- a free-standing (101) film of 6 cation layers cut from tetragonal (P42/nmc) Hf0.5Zr0.5O2, indexed on a 3.6 × 3.6 × 5.2 Å cell, Hf and Zr in alternate planes, bare, doped with 2 Dy for Hf and 1 O vacancy per 45 Å² cell, dopants in the outermost cation layer: r²SCAN on r²SCAN+rVV10 geometries (remark: not checked against measurements; the doped film is only metastable) Dy incorporation energy per Dy (bixbyite Dy2O3 in, monoclinic HfO2 out) -0.838 eV per Dy, ΔE_vac(doped) − ΔE_vac(undoped) with ΔE_vac taken as dopant-side face minus far face -0.11 eV